HISS + one-dimensional multiphonon theory with HSE06 coupling run on m-hafnium dioxide, V_Hf defect, spin magnetic moments of 0 and 1 μB in charge states -2 and -3, respectively, metastable in charge state -2 (remark: one charge is never the lowest (negative U); a lower electronic state was found; the carrier changes its orbital on the way; one vibration describes it poorly; the host also self-traps holes; other routes probably dominate; such values missed their lab check badly, and real capture can be far faster) finished: direct multiphonon capture cross-section at 300 K (hole capture at charge -3) = 1.3e-17 cm²
r2SCAN + one-dimensional multiphonon theory with HSE06 coupling run on wurtzite gallium(III) nitride, Ir_Ga defect, spin-polarized, total moment 0 μB at charge state +2 and 1 μB at charge state +1 (remark: such values missed their lab check badly, and real capture can be far faster) finished: direct multiphonon capture cross-section at 300 K (hole capture at charge +1) = 9.1e-18 cm²
HSE06 + one-dimensional multiphonon theory run on β-Si3N4 [P63/m], Cd on Si's site, net spin 1 μB at charge +1 and 2 μB at charge 0 (remark: the spin is unsure; a lower electronic state was found; one vibration describes it poorly; other routes probably dominate; such values missed their lab check badly, and real capture can be far faster) finished: direct multiphonon capture cross-section at 300 K (electron capture at charge +1) = 7e-20 cm², direct multiphonon capture cross-section at 150 K (electron capture at charge +1) = 1.1e-19 cm², direct multiphonon capture cross-section at 450 K (electron capture at charge +1) = 7.6e-20 cm², direct multiphonon capture coefficient at 300 K (electron capture at charge +1) = 9.6e-13 cm³/s, activation energy of the capture cross-section near 300 K (electron capture at charge +1) = 0.00 eV
HSE06 + one-dimensional multiphonon theory run on monoclinic IGZO [P2/m], H_i-O_i complex, cation-ordered cell, M = 1 μB at charge 0, M = 0 μB at charge -1 (remark: one charge is never the lowest (negative U); such values missed their lab check badly, and real capture can be far faster) finished: direct multiphonon capture cross-section at 300 K (electron capture at charge 0) = 3.4e-15 cm², direct multiphonon capture cross-section at 150 K (electron capture at charge 0) = 5.9e-15 cm², direct multiphonon capture cross-section at 450 K (electron capture at charge 0) = 2.4e-15 cm², direct multiphonon capture coefficient at 300 K (electron capture at charge 0) = 7.9e-08 cm³/s, activation energy of the capture cross-section near 300 K (electron capture at charge 0) = -0.02 eV
HISS + one-dimensional multiphonon theory with HSE06 coupling run on 4H-silicon carbide, C_Si-H_i complex, hexagonal Si site, spin moment 0 μB in charge state +1 and 1 μB in charge state 0, metastable in charge state +1 (remark: other routes probably dominate; such values missed their lab check badly, and real capture can be far faster) finished: direct multiphonon capture cross-section at 300 K (electron capture at charge +1) = 1e-22 cm², direct multiphonon capture cross-section at 300 K (hole capture at charge 0) = 1.7e-21 cm²
DD-r2SCAN + one-dimensional multiphonon theory with HSE06 coupling run on diamond cubic silicon, Ni_Si defect, spin-polarized, total moment 0 μB at charge state 0 and 1 μB at charge state -1 (remark: the spin is unsure; the carrier changes its orbital on the way; from an extrapolated curve; such values missed their lab check badly, and real capture can be far faster) finished: direct multiphonon capture cross-section at 300 K (electron capture at charge 0) = 2.3e-20 cm²